## metal-ferroelectric-metal stack of (001)-oriented Pca2_1 Hf₀.₅Zr₀.₅O₂ and Si-terminated CoSi₂(001) at zero bias, 8 cation planes thick, ordered alloy, fluorite-type CoSi2 strained to fit the film, abrupt single-domain model, polarization counted from cubic fluorite, with 1/2 O removed and 1/2 F added for each outermost cation at its top interface, polarized toward the top interface
PBEsol on r²SCAN+rVV10 geometries results
remark: the same calculation in HSE06 missed its lab check; the electrode is strained by up to 5.1%
electron barrier (interface that the polarization points away from): 1.35 eV
electron barrier (interface that the polarization points toward): 1.58 eV
hole barrier (interface that the polarization points away from): 2.68 eV
hole barrier (interface that the polarization points toward): 2.44 eV

## 2H-aluminium nitride, lithium-sulfur pair (Li_{Al}–S_{N}), charge +2, spin 3/2, about C3v symmetry, nucleus: N with 4 Al at 1.87 to 1.90 Å, 2.91 Å from the atom with the most spin, mean of 6 alike
r²SCAN on HSE06 geometries results
remark: the ground state is unsure
quadrupole coupling eQVzz/h of ¹⁴N: 0.13 MHz
net spin on the atom (in its Voronoi cell): 0.042 electrons

## amorphous Ga2O3, O atom (bonded to 3 Ga; 3.24 Å from the defect) at interstitial H (charge -1; as H on metal; nearest metals Ga at 1.6 Å, Ga at 2.5 Å, Ga at 3.0 Å, Ga at 3.2 Å and Ga at 3.3 Å)
r2SCAN results
remark: not checked against measurements; a learned potential made the glass; usually not the lowest form at this charge; includes a lasting rearrangement of the glass; without the cell's charged background, about 0.2 eV higher per unit of positive charge; with the core hole its sign may differ
initial-state O 1s binding-energy shift (relative to its element's mean in the defect-free film): 0.70 eV
initial-state O 1s binding-energy shift (relative to the same atom without the defect): 0.11 eV

## adsorbate-free monoclinic HfO₂(001) surface, ordered monolayer of the carboxylic acid C8H8O2 (R-COOH → RCOO* + H*, R = benzyl, H* on a surface anion), 2.53 molecules per nm², 2 per cell
BEEF-vdW on rev-vdW-DF2 geometries results
remark: not checked against measurements; the surface may rebuild to a lower form; includes a rearrangement of the surface
reaction energy per molecule (from the uncoated surface and the gas, negative if favourable): -2.38 eV

## hexagonal lanthanum sesquioxide (P3̄m1, no. 164), iron incorporated on the lanthanum sublattice (Fe_{La})
DD-RSH-CAM results
remark: this method missed its lab check on levels
zero phonon line (hole capture at charge -1): 4.16 eV
relaxation energy (hole capture at charge -1): 2.01 eV
mean phonon energy (hole capture at charge -1): 45 meV
lower bound on the Huang Rhys factor (hole capture at charge -1): 44.3
classical barrier to nonradiative capture (hole capture at charge -1): 0.57 eV
emission peak if radiative (hole capture at charge -1): 2.15 eV

## InGaZnO4 (P2/m), W on In's site next to Zn on Ga's site, Ga and Zn ordered in rows, charge 0, spin 1, on the In site with 6 O at a mean 2.19 Å, about Cs symmetry, nucleus: Zn with 4 O at 1.93 to 2.05 Å, 3.56 Å from the atom with the most spin, mean of 2 alike
PBEsol on HSE06 geometries results
remark: sensitive to the k-mesh; the isotropic part lacks core polarization
isotropic ⁶⁷Zn hyperfine coupling a: 2.88 MHz
axial ⁶⁷Zn hyperfine coupling b (A∥ = a + 2b): 0.18 MHz

## S adsorbate on a stepped Ru(101̄5) slab, 1.0 S atoms/nm², most stable site
r²SCAN+rVV10 on rescaled rev-vdW-DF2 geometries results
remark: the same calculation in rev-vdW-DF2 missed its lab check on pure metals
adsorption energy (S taken from gaseous H2S minus H2, negative if exothermic): -3.00 eV

## clean NiSi(010) surface (indexed in Pnma with b as the shortest axis), Al atom (bonded to 2 C, and to Si of the surface) of intact adsorbed AlHMe2, coverage 0.89 per nm²
r²SCAN on r²SCAN+rVV10 geometries results
remark: the thin slab distorts; the surface is metastable, as it has a lower form; partly dissociated, with a bond stretched by over 18%; at best metastable, as a reacted form is lower
Bader charge of Al (ground state): 2.15 e
Bader charge of Al (with the core hole, counting its charge): 1.46 e
adsorbate's gain of Bader electrons with the core hole (which overstates the charge transfer): 1.31

## nickel disilicide (Fm3̄m, no. 225), chlorine atoms randomly occupying silicon lattice sites, 5.8 per 100 lattice sites, or 9% of the Si sites
PBEsol results
remark: many defects may have changed form on relaxing
shortest distance from Cl to the nearest Cl: 2.82 Å
shortest distance from Cl to the nearest Ni: 2.15 Å
shortest distance from Cl to the nearest Si: 2.13 Å
shortest distance from Ni to the nearest Ni: 3.02 Å
shortest distance from Ni to the nearest Si: 2.16 Å
shortest distance from Si to the nearest Si: 2.35 Å

## CaMgSi₂O₆ glass, reaction Ca-O + HF → Ca-F + H-O of one molecule with one Ca-O bond, at one 2.26 Å bond picked as typical, with the attacked Ca bonded to 6 O, and the leaving O to 1 Si and 3 Ca at angles of 90°, 117° and 127° to the bond, in the product
r²SCAN+rVV10 results
remark: a learned potential made the glass; other bonds change too; the molecule falls apart with no barrier; the attacked bond doesn't fully break
distance from the attacked Ca to the leaving O: 2.43 Å
distance from the attacked Ca to the molecule's F: 2.56 Å
distance from the molecule's F to the transferred H: 1.35 Å
distance from the leaving O to the transferred H: 1.03 Å

## single Zn_ad on clean W₂N(001) (β-Mo₂N type, tetragonal), unreacted with the surface
RPBE results
remark: the same calculation in r2SCAN+rVV10 missed its lab check; the surface is metastable, as it has a lower form
binding energy against the free atom (positive if bound): 1.08 eV

## GeH₄ adsorbed on chlorinated rutile TiO₂(110) with 2.6 terminal and 2.6 bridging Cl per nm², coverage 0.87 per nm², reacted: split into GeH2 (on Cl and O) and H2 (unbound), 2 Ge-H bonds opened and 1 H-H bond formed
rev-vdW-DF2//r²SCAN+rVV10 results
remark: not checked against measurements; depends on the slab's thickness; other products may be lower
reactive adsorption energy from the gas (negative if exothermic): -0.68 eV